GaInNi4Zr2 (P-3m1), (11-20) slab, 10.4 Å film | r2SCAN meta-GGA | work function: 4.36 eV
ZnMoF6 (R-3), (11-20) surface, 7.8 Å film | r2SCAN meta-GGA | surface formation energy: 0.62 J/m^2
NbV2C2 (R-3m), (11-20) surface, 10.5 Å film | DFT (PBEsol) | surface formation energy: 3.42 J/m^2
Ti8C2N (C2/m), (0 0 1) slab, 13.4 Å film | PBEsol+DMFT | largest long-lived d-shell local moment in the paramagnetic state: 0.367 μB | largest instantaneous d-shell moment m_inst: 1.624 μB | m*/m_band: 1.261
Pd4Cr (I4/m) | DFT-LDA (remark: not the ground state) | theoretical energy gap: 0.00 eV
PtBaSi3 (I4mm), Pd incorporated on the Pt sublattice (PdPt), 1 in 5 | PET-OMat-S (machine-learned potential) | substitutional energy: 0.62 eV
ZrSb (Cmcm), neutral interstitial H atom (H_i), 36-atom cell | r2SCAN+D3(BJ)-ATM | DOS near EF (about ±0.4 eV): 0.515 states/eV per atom
Au2GeBi2 (P-1), (110) surface, 7.7 Å film | MACE-MPA-0 (machine-learned potential) | surface formation energy: 0.30 J/m^2
PtNiTi4 (P4/mmm) | PET-OMat-S (machine-learned potential) | compression modulus: 144 GPa
MoSSe (Pnnm), sheet, 1 layer | HSE06+D3 | E_vac − E_CBM: 3.81 eV
Ga2In5P4As3 (Cm), neutral vacancy on the As sublattice (VAs) (site 3 of 3), 42-atom cell | revPBE0 (remark: doubtful) | theoretical largest energy gap near the Fermi level: 0.270 eV | theoretical HOMO-LUMO gap: 0.000 eV | total spin magnetic moment of the cell: 0.500 μB | largest atomic spin magnetic moment: 0.081 μB
Y5Au4Al (P4/mmm), (110) surface, 7.5 Å film | DFT-LDA | work function: 3.11 eV
ordered In1.5Al0.5O3 (P-6m2), Se incorporated on the O sublattice (SeO) (next to 4 In), 1 in 18 | PBEsol+D3 | theoretical largest energy gap near the Fermi level: 0.411 eV | theoretical HOMO-LUMO gap: 0.411 eV
MnNaRb2O4 (P21/m), (0 1 0) slab, 14.9 Å film | r2SCAN meta-GGA | ionization potential: 3.96 eV
Mo3Ta4 (R3m) | DFT (PBEsol) | lowest ω_opt(Γ) (< 0 if imaginary): 121.0 cm-1
In4RuLa, (001)-oriented film, about 15 Å thick (on the ordered crystal's own axes), with Ga for the outermost In | r2SCAN meta-GGA (remark: doubtful: the average over energy may be far from the value at the Fermi level itself, and can even change the other way) | DOS near EF (about ±0.2 eV): 0.464 states/eV per atom
ordered PtSe1.6Te0.4 (P-1), Cl incorporated on the Se sublattice (ClSe) (site 1 of 4), 1 in 16 | rVV10 | DOS near EF (about ±0.4 eV): 0.371 states/eV per atom
B5PAs3Sb (R3m), (11-20) slab, 5.1 Å film | HSE06 hybrid DFT | theoretical energy gap: 0.00 eV
ordered Sn0.4Ge0.2Si0.4 (P1), neutral antisite Sn on the Ge sublattice (SnGe) (next to 2 Si and 2 Sn), 30-atom cell | HSE06 hybrid DFT | theoretical largest energy gap near the Fermi level: 0.847 eV | theoretical HOMO-LUMO gap: 0.847 eV
TaFeCo4 (F-43m), neutral Ta vacancy, 24-atom cell | DFT (PBEsol) | average outward breathing displacement of the defect's nearest neighbours: -0.032 Å | largest displacement of a host atom: 0.049 Å
HgB2SnO6 (R-3), neutral vacancy on the B sublattice (VB), 40-atom cell | DFT (PBEsol) | total spin magnetic moment of the cell: 3 μB | largest atomic spin magnetic moment: 0.768 μB
Pd4AgHg2 (Immm) | SevenNet-l3i5 (machine-learned potential) | compression modulus: 126 GPa
perovskite HfSrS3 (Pnma), (1 0 0) slab, 10.6 Å film | DFT (PBEsol) | E_vac − E_CBM: 4.49 eV
RuCo2Ag (P3m1), (11-20) surface, 5.3 Å film | r2SCAN+rVV10 | DOS near EF (about ±0.2 eV): 0.830 states/eV per atom | spin polarization ratio near the Fermi energy: -41.13 % | largest atomic spin magnetic moment: 2.145 μB